First-principles data

| Crystal | Space group | Case | Method | Remark | Result | expt. |
|---|---|---|---|---|---|---|
| Ta4MoSi3C8 | P3m1 | v_C^0 center (site 1 of 8), supercell size: 48 atoms | r2SCAN meta-GGA | - | mean radial shift ⟨Δr⟩ of the defect's first neighbours (negative if inward) -0.162 angstrom; greatest distance moved by any host atom 0.528 angstrom | - |
| Hf6PdGa2 | P-62m | (10-10) facet, film thickness 13.5 Å | r2SCAN meta-GGA | - | surface energy σ 2.10 J/m² | - |
| NiAu2Sb6 | P-31m | (11-20) facet, film thickness 6.8 Å | HSE06 hybrid DFT | doubtful: the gap is so narrow that the bands may be crossed or inverted | calculated direct band gap 0.104 eV | - |
| SnGe2SeTe2 | Cm | (010) surface, 8.3 Å film | GGA-PBEsol | - | electron affinity 4.23 eV | - |
| Ti4C | R-3m | (10-11) facet, film thickness 10.3 Å | vdW-DF-cx | - | calculated band gap Eg 0.00 eV | - |
| La3Au2Ag3 | P-62m | - | PET-MAD-S 1.6 (machine-learned potential) | - | cell volume per atom 25.6 Å3/atom | - |
| Na6OTe2 | P-3m1 | (10-10) facet, film thickness 5.9 Å | HSE06 hybrid DFT | - | electron affinity 3.43 eV | - |
| MoWGa4Sb2O16 | Immm | - | PBEsol+DMFT | - | largest local d moment surviving at long times in the paramagnet 1.399 μB; largest unscreened (instantaneous) d-shell local moment 1.960 μB | - |
| Mg4NiAu2 | R-3m | (10-10) facet, film thickness 6.4 Å | r2SCAN meta-GGA | - | surface energy σ 1.17 J/m² | - |
| Ca3Au9Sn2 | C2/m | - | optB88-vdW | - | electronic DOS in a window of about ±0.4 eV centered on the Fermi energy 0.374 states/eV per atom | - |
| Zr2Ti3RuN6 | C2/m | (010) facet, film thickness 13.8 Å | SG4 | - | electronic DOS in a window of about ±0.2 eV centered on the Fermi energy 0.695 states/eV per atom | - |
| NiGaSnSiO6 | R3 | - | r2SCAN meta-GGA | - | crystal density 6.226 g/cm³; nearest-neighbor distance averaged over all atoms 1.886 angstrom; a-axis lattice constant 5.122 angstrom; c-axis length 13.07 angstrom; mean nearest-neighbour (NN) distance of silicon for a coordination number of 6 1.821 angstrom; mean nearest-neighbour (NN) distance of tin for a coordination number of 6 2.232 angstrom | - |
| Ta8Nb2C5 | P-1 | v_Ta^0 center (site 2 of 4), supercell size: 30 atoms, reference: pure elements | PET-MAD-S 1.6 (machine-learned potential) | - | defect formation enthalpy ΔHf 4.95 eV | - |
| La14InAl | P4/mmm | O_i^0 center, supercell size: 32 atoms | r2SCAN meta-GGA | - | electronic DOS in a window of about ±0.4 eV centered on the Fermi energy 1.267 states/eV per atom | - |
| Rh3Al | I4/mmm | Ge_Al center, 1 of 8 replaced | GGA-PBEsol | - | electronic DOS in a window of about ±0.4 eV centered on the Fermi energy 0.881 states/eV per atom | - |
| MgHf2O5 | Cmcm | (010) facet, film thickness 10.3 Å | DFT-LDA | - | E_vac − E_VBM 7.36 eV | - |
| La3GaO | P4/mmm | - | GGA-PBEsol | - | c33 56.99 GPa; c44 43.86 GPa; Voigt-Reuss-Hill Poisson ratio ν_VRH 0.337; vL (polycrystal) 3.499 km s⁻¹; transverse acoustic velocity vT in polycrystalline form 1.736 km s⁻¹; elastic-constant Debye temperature TD 203.5 K | - |
| La2ZnPtO6 | P21/c | (010) facet, film thickness 11.4 Å | rMS-RPBEl | - | E_vac − E_VBM 4.99 eV | - |
| In7P3As4 | R3m | neutral In vacancy (site 2 of 7), 42-atom cell, from the pure elements | MACE-MPA-0 (machine-learned potential) | - | defect formation enthalpy ΔHf 2.54 eV | - |
| SnGeO3 | P21/c | nanosheet, thickness 1 layer | HSE06 hybrid DFT | - | average electron effective mass 0.66 mₑ | - |
| Sr3Cu2In4 | C2/m | - | r2SCAN meta-GGA | - | heat of formation -0.39 eV atom⁻¹ | - |
| MoW3Pt4 | Fmm2 | - | RPA@r2SCAN | - | ΔE_mix vs. Pmma MoPt and Pmma WPt 0.904 meV per atom | - |
| Cu2ZnSnS4 | I-4 | Be substituting for Zn, 1 in 4 | BEEF-vdW | doubtful | ΔE_sub -0.23 eV | - |
| L12 VPt3 | - | - | HSEsol | - | electronic DOS in a window of about ±0.4 eV centered on the Fermi energy 0.459 states/eV per atom; DOS spin polarization near EF 38.66 %; max. atomic spin moment ms 1.871 μB | VPt3 (phase not stated): ordered moment 1 μB (for V, 1.7 K, atomically ordered) |